Co on Al sites at the (211) twin boundary in θ-CuAl₂, one Al atom replaced by solute per 0.74 nm² of GB, 0.6 Å from the boundary plane | r²SCAN (remark: not checked against measurements) | ΔE_seg from a substitutional site in bulk CuAl₂ (negative = attractive): -0.75 eV